1. (103) Ni$_{2}$SrSb$_{2}$ surface (space group I4/mmm, no. 139), terminated by Ni over Sb: DFT-r2SCAN outer atoms move out from slab middle (Ni) -0.59 Å
2. (111) cubic Laves phase Rh$_{2}$Gd surface, terminated by Rh over Gd: DFT-r2SCAN work function 3.22 eV
3. (001) BiLa$_{3}$O$_{7}$ surface (space group Cmcm, no. 63), terminated by La$_{2}$O$_{3}$ over 2 O, from the bulk band edges: DFT-r2SCAN ionization potential 4.20 eV
4. arsenopyrite (iron arsenic sulfide), Vac$_{\mathrm{Fe}}$ defect: r2SCAN with HSE06 band edges (remark: further charges may be stable) emission width at 300 K (hole capture at charge 0) 0.21 eV
5. post-perovskite MgGeO3 (space group Cmcm), Al on Ge's site: r2SCAN with HSE06 band edges (remark: further charges may be stable) unpaired electrons (charge 0) 1, unpaired electrons (charge -1) 0.00
6. delafossite AgFeO2 (space group R-3m): r2SCAN+U nearest neighbours (Fe–O) 2.03 Å, nearest neighbours (Ag–O) 2.09 Å
7. wurtzite aluminum nitride (space group P6$_{3}$mc, no. 186), Pt$_{\mathrm{Al}}$ defect: DD-RSH-CAM zero phonon line (hole capture at charge -1) 3.42 eV, relaxation energy (hole capture at charge -1) 0.60 eV, mean phonon energy (hole capture at charge -1) 78 meV, lower bound on the Huang Rhys factor (hole capture at charge -1) 7.7, classical barrier to nonradiative capture (hole capture at charge -1) 3.30 eV, emission peak if radiative (hole capture at charge -1) 2.82 eV
8. Li5TlO4 (space group P42/nmc), interstitial O: r2SCAN with HSE06 band edges unpaired electrons (charge +1) 1, unpaired electrons (charge 0) 0.00, unpaired electrons (charge -1) 1, unpaired electrons (charge -2) 0.00
9. (210) Cu$_{2}$SrS$_{2}$ surface (space group Pnma, no. 62), terminated by S over S and Sr: DFT-r2SCAN surface energy 0.66 J/m²
10. InTm$_{2}$Na$_{3}$Se$_{6}$ (space group C2/m, no. 12), Eu$_{\mathrm{Na}}$ defect, 4g site at (0, 0.33, 0): r2SCAN+rVV10 with HSE06 band edges (remark: further charges may be stable) unpaired electrons (charge +2) 6, unpaired electrons (charge +1) 7, unpaired electrons (charge 0) 8
11. BaS$_{2}$ (barium disulfide) (space group C2/c, no. 15), P$_{\mathrm{S}}$ defect, in the growth regime where the defect forms most readily: r2SCAN+rVV10 with HSE06 band edges formation energy with Fermi level at valence band top (charge +1) 2.79 eV, formation energy with Fermi level at valence band top (charge 0) 3.25 eV, formation energy with Fermi level at valence band top (charge -1) 4.79 eV
12. In$_{0.75}$Lu$_{1.25}$O$_{3}$ (space group Ia$\bar{3}$, no. 206), random alloy: DFT-r2SCAN mixing energy 23.4 meV/atom, interaction parameter 0.250 eV per shared site, density 8.59 g/cm³, volume above Vegard's law 0.3 %
13. (010) Al$_{2}$InP$_{3}$ surface (space group Cc, no. 9), terminated by InAlP over P, from the bulk band edges: DFT-HSE06 ionization potential 5.98 eV
14. (101) In$_{2}$Se$_{2}$S surface (space group I4$_{1}$md, no. 109), terminated by a half-occupied layer of In over 3 Se, from the bulk band edges: DFT-HSE06 ionization potential 5.72 eV
15. Sr2MgWO6 (space group Fm-3m), (111) surface, ending in half a plane of Mg over SrO3: DFT-r2SCAN outer atoms move out from slab middle (Mg) -0.38 Å
16. Sb2OS2 (space group P4/nmm): DFT-HSE06 calculated layer band gap 0.62 eV
17. GeV2O4F2 (space group Pnma), (110) surface, ending in O over V: r2SCAN+U filled surface states above valence top 0.22 eV, tensile surface stress averaged over directions 0.2 N/m
18. Ca$_{4}$P$_{6}$O$_{19}$ (space group P$\bar{1}$, no. 2), H$_{\mathrm{i}}$ defect: DFT-HSE06 transition level above valence band (+1/-1) 4.41 eV, transition level below conduction band (+1/-1) 3.02 eV
19. Ag<sub>2</sub>BeGeSe<sub>4</sub> (space group I-4): DFT-r2SCAN energy of formation -0.41 eV per atom
20. YInO$_{3}$ (yttrium indium oxide) (space group P6$_{3}$cm, no. 185), In$_{\mathrm{i}}$ defect, in the growth regime where the defect forms most readily: r2SCAN with HSE06 band edges (remark: further charges may be stable) formation energy with Fermi level at valence band top (charge +3) -3.71 eV, formation energy with Fermi level at valence band top (charge +1) 2.11 eV
21. (110) chalcopyrite Ga$_{2}$SbAs surface, terminated by Ga over SbAs: r2SCAN+rVV10 calculated gap at face 0.70 eV
22. pyrochlore yttrium pyrogermanate, N$_{\mathrm{O}}$ defect, 48f site at (0.42, 0.12, 0.12): DFT-HSE06 (remark: further charges may be stable) transition level above valence band (+3/0) 1.56 eV, transition level below conduction band (+3/0) 3.62 eV, transition level above valence band (0/-1) 2.30 eV, transition level below conduction band (0/-1) 2.89 eV
23. MgO (space group Fm-3m), Li on Mg's site next to Ti on Mg's site: DFT-HSE06 transition level above valence band (+1/0) 3.54 eV, transition level below conduction band (+1/0) 3.00 eV, transition level above valence band (0/-1) 5.41 eV, transition level below conduction band (0/-1) 1.13 eV
24. (100) ZnLa$_{5}$Te$_{4}$ surface (space group I4/m, no. 87), terminated by a half-occupied layer of LaZn over LaTe: r2SCAN+rVV10 work function 2.83 eV